DFT results

Crystal	Method	Remark	Dissociation energy at 0 K [eV]
the gas-phase dissociation ZrCl4(AsH3)⁺ → ZrCl4⁺ + AsH3	ωB97M-V//ωB97X-D3(BJ)	not checked against measurements	2.03
SiCl(NH₂)₂⁻(g) → SiCl(NH₂)⁻(g) + NH₂(g)	ωB97M-V//ωB97X-D3(BJ)	not checked against measurements	3.97